DFT results

Q: What does MS1 give for a two-dimensional (2D) nanosheet of CuTeSeCl [P2_1/c] (2 ML)?
A: The ionisation energy is 5.25 eV.

Task: estimate the LDA result for the (11-20) surface of SrCaSi4 [P-3m1] (7.8 Å film) (remark: doubtful: it includes the strain energy of another functional's geometry).
Answer: surface energy γ 1.00 J/m^2

Q: What does HSE06 give for the Sn2AuSb(11-20) surface [R-3m] (6.3 Å slab)?
A: The calculated bandgap is 0.00 eV.

Task: estimate the HSE06 result for the RuMg3(100) surface [I4/mmm] (4.1 Å slab) (remark: doubtful: it includes the strain energy of another functional's geometry).
Answer: surface energy γ 0.83 J/m^2

Task: estimate the PBEsol result for SrPb3Ba2B2N6 [I4mm].
Answer: V/N 18.5 Å^3/atom

Q: What does HSE03 give for Cu3Si [C2/m]?
A: The density of electronic states g(E) within roughly 0.4 eV on either side of the Fermi level is 0.252 states/eV per atom.

Q: What does BLYP give for the Li2FrAs(010) surface [Pmmn] (7.0 Å slab)?
A: The conduction band minimum below the vacuum level is 1.95 eV.

Q: What does HISS give for the CaO2(010) surface [C2/c] (5.3 Å slab)?
A: The conduction band minimum below the vacuum level is 1.06 eV.

Task: estimate the HSE06 result for Ni9Pt2Co [P-3m1].
Answer: E_form -0.31 eV per atom

Q: What does HISS give for a sheet of NbCrS5 [P21/m] (2 layers)?
A: The calculated bandgap is 0.00 eV.

Q: What does WC give for the YMgGe(001) surface [I4/mmm] (15.1 Å slab)?
A: The work function Φ is 2.99 eV.

Q: What does TASK give for KInSe [Cmcm]?
A: The hole conductivity effective mass (directional harmonic mean) is 0.109 mₑ.